Calculated properties

GGA-PBEsol run on orthorhombic Sc₂SbSe in Pmmn finished: elastic Debye temperature = 343.9 K